DFT results

Calculations on [CeCl(OH)(H2O)6]²⁺ dissolved in water (trigonal dodecahedral, S = 0) with ωB97M-V/SMD//B3LYP-D4 with no outer waters yield a Ce–Cl Wiberg bond index of 0.91, a bond order between cerium and coordinated OH⁻ from Wiberg analysis of 1.37, a lowest Wiberg index between cerium and an aqua ligand of 0.35 and a largest Ce–O(water) Wiberg bond index of 0.38. Calculations on [CeCl(H2O)7]3+ (solvent: water) (SAPR-8, S = 0) with ωB97M-V/SMD//B3LYP-D4 with no outer waters yield a Ce–Cl Wiberg bond index of 1.13, a lowest Wiberg index between cerium and an aqua ligand of 0.43 and a largest Ce–O(water) Wiberg bond index of 0.47.